Computed values

[r2SCAN with HSE06 band edges] Ag2MgSiS4 (I-4, No. 82), phosphorus-on-silicon substitution: emission width at 300 K (hole capture at charge 0) = 0.50 eV
[DFT-HSE06] α-Si3N4, strontium-on-silicon substitution, site 6c at 0.08 0.51 0: emission width at 300 K (electron capture at charge -1) = 0.72 eV
[r2SCAN+rVV10 with HSE06 band edges] α-GeTe, antisite tellurium on the germanium sublattice (remark: further charges may be stable): emission width at 300 K (electron capture at charge +1) = 0.22 eV
[r2SCAN with HSE06 band edges] double perovskite La2ZnPtO6, antisite platinum on the lanthanum sublattice (remark: further charges may be stable): emission width at 300 K (electron capture at charge +1) = 0.62 eV
[r2SCAN with HSE06 band edges] tetragonal SrMoO4, chlorine-on-oxygen substitution: emission width at 300 K (hole capture at charge 0) = 0.65 eV
[r2SCAN+rVV10 with HSE06 band edges] Ag2MgSiTe4 (I-42m, No. 121), tellurium vacancy (remark: further charges may be stable): emission width at 300 K (electron capture at charge +1) = 0.39 eV
[r2SCAN with HSE06 band edges] LiTa3O8 (C2/c), O vacancy, site 8f at 0.15 0.05 0.06 (remark: further charges may be stable): emission width at 300 K (hole capture at charge +1) = 0.75 eV
[r2SCAN with HSE06 band edges] wolframite InTaO4 (P2/c, No. 13), oxygen vacancy, site 4g at 0.24 0.12 0.6 (remark: further charges may be stable): emission width at 300 K (hole capture at charge 0) = 0.65 eV
[r2SCAN with HSE06 band edges] rutile TiO2 (P42/mnm, No. 136), silicon-on-oxygen substitution (remark: further charges may be stable): emission width at 300 K (hole capture at charge +3) = 0.56 eV
[r2SCAN with HSE06 band edges] wolframite-type MgMoO4, interstitial magnesium (remark: further charges may be stable): emission width at 300 K (hole capture at charge +1) = 0.64 eV
[r2SCAN with HSE06 band edges] ZnInGaO4 (R3m), Be on In's site (remark: further charges may be stable): emission width at 300 K (electron capture at charge 0) = 0.61 eV
[r2SCAN with HSE06 band edges] LiHo3Ge2O8F2 (C2/c, No. 15), oxygen vacancy, site 8f at 0.23 0.41 0.67 (remark: further charges may be stable): emission width at 300 K (hole capture at charge +1) = 0.87 eV
[r2SCAN with HSE06 band edges] Al4TiO8 (C2/m, No. 12), antisite titanium on the aluminum sublattice, site 4i at 0.24 0 0.63 (remark: further charges may be stable; Its formation energy is below zero at every Fermi level, so either the crystal takes up this defect in bulk, or a competing phase that would limit it isn't listed): emission width at 300 K (hole capture at charge 0) = 0.68 eV
[r2SCAN+rVV10 with HSE06 band edges] LiNbCl6 (R-3, No. 148), dysprosium-on-lithium substitution (remark: further charges may be stable; The perfect crystal gains by a distortion that a defect or a carrier set off in another calculation, so it is probably unstable at 0 K, and these numbers are for the undistorted form): emission width at 300 K (hole capture at charge +1) = 0.41 eV
[r2SCAN with HSE06 band edges] HP2-SiS2, nitrogen-on-sulfur substitution, site 4e at 0.41 0.14 0.58: emission width at 300 K (electron capture at charge 0) = 0.50 eV
[r2SCAN with HSE06 band edges] Si2ON2 (Cmc21), As on Si's site (remark: further charges may be stable): emission width at 300 K (hole capture at charge -1) = 0.76 eV
[DFT-HSE06] CdTe, interstitial tellurium: emission width at 300 K (electron capture at charge +1) = 0.25 eV
[r2SCAN with HSE06 band edges] SrBe3O4 (P-62c), Li on Sr's site (remark: further charges may be stable): emission width at 300 K (electron capture at charge 0) = 0.79 eV
[r2SCAN with HSE06 band edges] Ba2BN2F (Pnma, No. 62), carbon-on-nitrogen substitution, site 4c at 0.31 0.25 0.74: emission width at 300 K (electron capture at charge 0) = 0.52 eV
[DFT-HSE06] hafnon (HfSiO4), nitrogen interstitial: emission width at 300 K (electron capture at charge 0) = 0.90 eV
[r2SCAN with HSE06 band edges] w-BN, antisite nitrogen on the boron sublattice: emission width at 300 K (electron capture at charge +1) = 0.77 eV
[r2SCAN with HSE06 band edges] defect chalcopyrite HgAl2Se4, manganese-on-aluminum substitution, site 2c at 0 0.5 0.25 (remark: further charges may be stable): emission width at 300 K (electron capture at charge 0) = 0.30 eV
[r2SCAN with HSE06 band edges] B-Ta2O5, gold interstitial (remark: further charges may be stable): emission width at 300 K (electron capture at charge +3) = 0.73 eV
[r2SCAN+rVV10 with HSE06 band edges] Rb2AgNbS4 (Fddd), N on S's site (remark: further charges may be stable): emission width at 300 K (electron capture at charge 0) = 0.37 eV